Simulation summary

formula & symmetry & case & theory & remark & result \\
\hline
*CHCC → *CCC + *H on the Co/Si-terminated CoSi$_2$(110) facet & - & - & optB88-vdW//rev-vdW-DF2 & the same calculation in rev-vdW-DF2 missed its lab check & reaction barrier measured from the adsorbed reactant 1.49 eV \\
HZO & No. 7 & W atom occupying a Hf lattice site, polar orthorhombic phase, Hf and Zr in alternate (001) planes, charge 0, spin 1, about C1 symmetry, nucleus: O with 1 W at 2.04 Å, 1 Hf at 2.13 Å and 1 Zr at 2.16 Å, 2.04 Å from the atom with the most spin & hybrid DFT (HSE06) & - & ¹⁷O isotropic hyperfine coupling constant 2.14 MHz; axial component of the ¹⁷O hyperfine tensor, (A∥ − A$_{iso}$)/2 2.39 MHz; oxygen-17 quadrupole coupling constant (QCC) 2.88 MHz; EFG asymmetry (V$_{xx}$ − V$_{yy}$)/V$_{zz}$ 0.84; Voronoi spin population of the atom 0.075 electrons; l = 0 projected spin population in the atom's PAW sphere -0.001 electrons \\
interstitial Si near the interface of SiO2 on Si(001) (model 3) & - & 5.4 Å into the Si from interface 1, bonded to 4 Si at charge +2, bonded to 4 Si at charge -1 & hybrid DFT (HSE06) & one site in one model; a metastable level; its depth differs with its charge; this method missed its lab check; includes rebonding & charge transition level above the Si VBM for +1 → +2, at the fixed geometry of the initial charge state 0.25 eV; E$_{relax}$ after vertical transition (+1 → +2) 0.34 eV; ΔQ between the relaxed geometries of charge states +2 and +1 22.6 amu^½ Å \\
clean Ta(110) surface & - & surface Ta atom (bonded to 10 Ta, and to Cl of the adsorbate; level with the adsorbate-free surface's top heavy atom; one of 5 alike) beside the adsorbed product of the step SiH2Cl* → SiH2* + Cl* (earlier: SiH2Cl2 dissociates at its bond to Cl), adsorbed at an areal density of 0.81/nm² & r2SCAN+rVV10 & the product may have lower forms & smallest bonded Ta–Ta distance 2.81 Å; longest Ta–Ta bond length 3.42 Å; Ta–Cl bond length to the adsorbate 2.58 Å \\
cubic purple plague & No. 225 & Zn atom occupying an Al lattice site & RPBE on r2SCAN geometries & not checked against measurements & dissolution energy of Zn with elemental bulk Zn and Al as reference states 0.35 eV \\
SrO termination of the clean tetragonal SrTiO$_3$(001) surface & - & etch step CCl4(g) → CCl3 (on 1 Sr) + Cl (on 2 Sr), where the CCl3 is held only through its Cl, with no bond from its C to the surface (CCl4 breaking its C-Cl bond), A = 1.21 nm² per surface cell & RPBE//r2SCAN+rVV10 & not checked against measurements; the path was followed in a higher electronic state & reaction energy from the separated reactants to the product 0.90 eV \\
gas-phase dissociative electron attachment e⁻ + MnCp(CO)(CNMe) → Mn(CO)(CNMe)⁻ + Cp & - & CNMe: methyl isocyanide & PBE0-D3(BJ)//ωB97X-D3(BJ) & not checked against measurements; a ground state's spin is unsure; an electronic state is unsure & E$_{th}$ (thermochemical, 0 K) 2.70 eV \\
a-InGaO (In:Ga = 3:1) & - & O atom (bonded to 2 In and 2 Ga; 2.95 Å from the defect) at interstitial H (charge -1; as a hydroxyl; nearest metals Ga at 2.3 Å, Ga at 2.4 Å, In at 2.8 Å, In at 3.0 Å and In at 3.1 Å) & DFT (r2SCAN) & not checked against measurements; a learned potential made the glass; it may ionize in a larger cell; metals trap two of the electrons, and in HSE06 such forms are almost never as stable as charge +1; without the cell's charged background, about 0.2 eV higher per unit of positive charge; with the core hole its sign may differ & initial-state contribution to the O 1s binding energy shift from the average over O atoms in the defect-free film 0.56 eV; initial-state O 1s core-level binding energy shift relative to the same atom in the defect-free structure -0.11 eV \\
gas-phase dissociation Hf(NMe2)3(OAc) → Hf(NMe2)3 + OAc & - & - & B2GP-PLYP-D3(BJ)//ωB97X-D3(BJ) & not checked against measurements & energy required to break the bond at T = 0 K 5.95 eV \\
ZrF$_4$ (amorphous) & - & reaction Zr* + 4 F* + 2 HI(g) → Zr vacancy + ZrF2I2(g) + 2 HF(g) at a top Zr atom (originally bonded to 6 F), A = 1.39 nm² per surface cell & rev-vdW-DF2//r2SCAN+rVV10 & r2SCAN+rVV10 missed its lab check on which materials etch; one site of one small amorphous model & overall energy of reaction per atom etched 3.11 eV \\
monoclinic zirconia & No. 14 & C–Sc complex ($\mathrm{C_{O}}$–$\mathrm{Sc_{Zr}}$), charge +1, spin 1, on the O site with 3 Zr at a mean 2.09 Å, about C1 symmetry, nucleus: O with 1 C at 1.31 Å, 1 Sc at 2.18 Å and 2 Zr at 2.22 to 2.86 Å, 1.31 Å from the atom with the most spin & DD-PBE0 on HSE06 geometries & - & ¹⁷O isotropic hyperfine coupling constant -11.4 MHz; axial component of the ¹⁷O hyperfine tensor, (A∥ − A$_{iso}$)/2 11.5 MHz; oxygen-17 quadrupole coupling constant (QCC) -5.50 MHz; Voronoi spin population of the atom 0.273 electrons \\
hydroxylated anatase TiO2(001), with 4.7 terminal OH per nm² & - & surface O atom (bonded to Ti, and to Ti of the adsorbate; 0.1 Å below the adsorbate-free surface's top heavy atom; one of 2 alike) beside the adsorbed product of the step O-H* + O-Ti(NEt2)3* → (O)2Ti(NEt2)2* + HNEt2 (earlier: Ti(NEt2)4 binds at O-H and loses NEt2 as HNEt2), coverage 0.78 per nm² & PBEsol ΔSCF on r2SCAN+rVV10 geometries & its lab check passed, but had no case like this; the real surface's full reconstruction is left out; the product may have lower forms & O 1s BE (vs. E$_{vac}$ of the adsorbate-free surface, one-point calibration to experiment) 535.75 eV; E$_B$(O 1s) − E$_B$(substrate O 1s) 0.07 eV \\
Si$_{0.5}$Ge$_{0.5}$(100)-2×1 with one H saturating the dangling bond of each dimer atom & - & etch step H2O2(g) → H2O (near the surface, with no covalent bond to it) + O (on the site's neighbour Ge and a further Ge), with the surface's Ge-Ge parted (the first reaction of H2O2 near the Si-Ge back bond of (*Ge)(*GeH)(*Si)SiH), near the site: one Ge that starts bonded to Si at 2.40, Ge at 2.43, Ge at 2.45 and Ge at 2.45 Å, 1.22 nm² cell & RPBE//r2SCAN+rVV10 & not checked against measurements; a structure isn't fully relaxed; one random arrangement of the alloy & reaction energy from separated reactants to product -1.27 eV \\
Ga vacancy near the Al$_2$O$_3$/Ga-terminated GaAs(001) interface & - & 0.8 Å into the GaAs from interface 1, the upper cation-terminated (001) face of GaAs against Al2O3, at a site bonded to 2 As + 2 O, Fermi level at the VBM of GaAs, against α-Ga & hybrid DFT (HSE06) & one site in one model; includes a wider rearrangement of the stack; not converged with the cell's size; a hybrid's energy for a metal is a doubtful reference; not checked against measurements & formation energy (q = +1) 3.08 eV \\
(111) surface of silicon with every outermost atom terminated by a single hydrogen atom & - & etch step (*Si)SiI3 + I2(g) → *SiI + SiI4(g) (I2 breaking the last Si-Si back bond; once the site has reacted with 2 HI), 1.15 nm² slab model & rev-vdW-DF2//r2SCAN+rVV10 & not checked against measurements & energy of adsorption before reaction (negative = favourable) -0.62 eV \\
rutile-structured SnO$_2$(110) after surface fluorination to 9.3 F/nm² & - & reaction Sn* + 4 F* + 3 HCOOH(g) → Sn vacancy + SnF(HCOO)3(g) + 3 HF(g) at a top Sn atom (originally bonded to 5 O and 1 F), A = 1.29 nm² per surface cell & HSE06-D3(BJ)//r2SCAN+rVV10 & r2SCAN+rVV10 missed its lab check on which materials etch; sensitive to the slab's thickness & overall energy of reaction per atom etched 5.32 eV \\
3C-SiC (F-43m) with O on 3.12% of the C sites (1.5×10²¹ cm⁻³) & - & periodic array of neutral dopants, at the undoped r2SCAN lattice, second-lowest competing form, site symmetry mm2 & DFT (r2SCAN) & not checked against measurements & energy with respect to the energetically favoured geometry of site symmetry 3m 0.35 eV; average O nearest-neighbor distance 2.033 Å; shortest bond length around O 1.695 Å; maximum nearest-neighbour distance of O 2.371 Å; O off-center displacement 0.63 Å \\
H$_3$O⁺ acid hydrolysis of the Si-H bond in Si(SiH$_3$)$_2$(OH)-H in aqueous solution (Si cluster model) & - & 3 additional explicit water molecules, 1 M etchant, direct pathway without adduct formation & r2SCAN-D4/SMD//B3LYP-D4 & this method missed its lab check; probably too high, as the hydronium must stay beside the bond & ΔG‡ at 25 °C (maximum rise in G from the reactants or any prior minimum) 98.3 kJ/mol; decadic logarithm of the Eyring–Polanyi rate per bond in s⁻¹ at 25 °C with etchant at 1 mol dm⁻³ -4.4 \\
SiCl$_3$* → SiCl$_2$* + Cl* on Ru/Si-terminated CsCl-type RuSi(110) with 14.4 Si/nm² preadsorbed & - & lateral cell area: 0.97 nm² & harmonic transition-state theory on optB88-vdW//rev-vdW-DF2 & the same calculation in rev-vdW-DF2 missed its lab check on clean surfaces' barriers & base-10 logarithm of the forward reaction rate constant in s⁻¹ at 200 °C 5.3; base-10 logarithm of the forward reaction rate constant in s⁻¹ at 300 °C 6.6; base-10 logarithm of the forward reaction rate constant in s⁻¹ at 400 °C 7.4 \\
amorphous oxide with a metal composition of In:Ga:Zn = 3:1:1 & - & O atom (bonded to 1 In and 2 Ga at 1.82 to 2.25 Å), melt-quench model no. 7, without defects & HSE06 on r2SCAN geometries & such values missed their lab check; a learned potential made the glass & oxygen-17 quadrupolar coupling C_Q 4.10 MHz \\
aluminum nitride & - & Hf–Ti complex ($\mathrm{Hf_{Al}}$–$\mathrm{Ti_{Al}}$), charge +1, spin 1/2, about Cs symmetry, nucleus: Hf with 5 N at 2.01 to 2.90 Å, part of the defect, 3.15 Å from the atom with the most spin & PBEsol on HSE06 geometries & - & Voronoi spin population of the atom 0.066 electrons \\
hexagonal ruthenium & No. 194 & substitutional-interstitial W-O pair (W on the Ru site), separated by 2.81 Å, 3 host atoms adjacent to both, 4 Ru around O, 96-site supercell & DFT (r2SCAN) & - & closest O-Ru contact 1.88 Å \\
threefold-coordinated Ga with a dangling bond, bonded to two Sb and one O, near the interface of Al$_2$O$_3$ on the Ga-terminated GaSb(001) surface & - & 0.2 Å into the GaSb from interface 1, the upper cation-terminated (001) face of GaSb against Al2O3, total charge 0, reaction: Ga• + H2O → Ga-OH + H & RPBE + transition-state theory with a kT/h prefactor & one path at one site in one model; more than one step, with one saddle converged; the released atom ends up bonded, not free; the reactants have a lower arrangement; not checked against measurements & lg(k$_f$/s⁻¹), ZPE-corrected, at 125 °C 9.7; lg(k$_f$/s⁻¹), ZPE-corrected, at 400 °C 11.3 \\
Ru substituting for Co at the coincidence interface of B20 CoSi(001) with Ti-terminated TiN(111) & - & one solute atom per 1.15 nm², matched at 6:15 surface cells, rotated by 0°, TiN strained by 1.5% and -2.4% & RPBE & the same calculation in r2SCAN missed its lab check; an idealized interface, with no sites tried inside the TiN; the interface was relaxed in a higher electronic state; the conductor would break within itself first & Rice-Wang change in work of separation per solute atom, solute on the TiN fracture surface (negative if embrittling) 1.90 eV \\
hexagonal Ti$_2$AlN & No. 194 & Mₙ₊₁AXₙ structure, (0001) plane sheared along [2-1-10], remaining stresses relaxed to zero & DFT (r2SCAN) & - & relative change in shear-plane spacing at 15.4% shear strain 2.2 %; relative change in shear-plane spacing at 17.5% shear strain 2.6 %; relative change in shear-plane spacing at 21% shear strain 3.2 % \\
amorphous In-Ga oxide (In:Ga = 1:2) & - & In atom (bonded to 6 O; to 5 O without the defect; 3.08 Å from the defect) at interstitial H (charge -1; as a hydroxyl; nearest metals Ga at 2.3 Å, Ga at 2.5 Å, In at 2.5 Å, Ga at 2.9 Å and In at 3.0 Å) & DFT (r2SCAN) & not checked against measurements; a learned potential made the glass; metals trap two of the electrons, and in HSE06 such forms are almost never as stable as charge +1; includes a lasting rearrangement of the glass; without the cell's charged background, about 0.2 eV higher per unit of positive charge; with the core hole its sign may differ & initial-state contribution to the In 1s binding energy shift from the average over In atoms in the defect-free film 0.43 eV; initial-state In 1s core-level binding energy shift relative to the same atom in the defect-free structure 0.70 eV \\
SiHI2 adsorbed on Si-terminated tetragonal MoSi2(112) precovered with 3.6 (Cp) per nm² & - & lateral cell area: 1.65 nm² & RPBE//rev-vdW-DF2 & the same calculation in rev-vdW-DF2 missed its lab check on clean surfaces; the layer rearranges into a higher form than its reference, and a lower one may exist; the search may have missed a lower arrangement of the layer & reaction energy to form it from the gases HI, SiH$_4$ and H$_2$ 0.24 eV \\
amorphous In-Ga-Zn oxide (In:Ga:Zn = 2:3:1) & - & O atom (bonded to 1 In, 2 Ga and 1 Zn; 2.89 Å from the defect) at interstitial H (charge -1; as a hydroxyl; nearest metals Ga at 2.5 Å, In at 2.7 Å, Ga at 2.9 Å, In at 2.9 Å and Ga at 3.1 Å) & DFT (r2SCAN) & such values missed their lab check; a learned potential made the glass; metals trap two of the electrons, and in HSE06 such forms are almost never as stable as charge +1 & oxygen-17 quadrupolar coupling C_Q 4.08 MHz; electric-field-gradient (EFG) asymmetry η 0.66 \\
decomposition of surface-bound SiH$_3$Cl to surface-bound SiH$_3$ and Cl on Si-terminated TaSi$_2$(10-12) bearing an Cl precoverage of 9.2 per nm² & - & lateral cell area: 1.53 nm² & RPBE//rev-vdW-DF2 & the surface itself rearranges; the layer rearranges into a higher form than its reference, and a lower one may exist; an adsorbed state may be short-lived; the layer has a lower arrangement that the search missed; the barrier may be too high, as the path starts above the reactants' lowest state; counts from the reactant's rearranged layer; the top may be too high, as its layer is in a higher form than the reactant's; may include a further rebuilding of the surface; the layer is metastable & reverse E$_a$ relative to isolated adsorbed products 1.22 eV \\
pre-reaction complex of the gas-phase insertion BBr$_3$ + GeH$_2$ → BBr$_2$GeH$_2$Br & - & in the singlet electronic state & ωB97M-V//ωB97X-D3(BJ) & not checked against measurements & enthalpy relative to the separated reactants at 298 K -92.7 kJ/mol \\
cleavage of the Si–Ge bond by aqueous HF$_2$⁻ in the Si(GeH$_3$)(OH)$_2$-GeH$_3$ cluster model of SiGe & - & 2 extra explicit H2O, [etchant] = 1 M, associative pathway & ωB97M-V/SMD//B3LYP-D4 & this method missed its lab check & ΔE$_{el}$(separated reactants → product complex) -146.2 kJ/mol \\
α-cristobalite SiO2(101) with 4.9 single silanols per nm² & - & band of the Si-O stretch of O bonded to Hf and Si (mixed with the Hf-O stretch of O bonded to Hf and Si; one mode per cell) at the reacting site before the step O-HfBr3* + H2O → O-HfBr2(OH)* + HBr (earlier: HfBr4 binds at O-H and loses Br as HBr), 1.6 nm² cell & DFT-PBEsol & such values missed their lab check in r2SCAN+rVV10 & band position (harmonic approximation) 1004 cm^-1 \\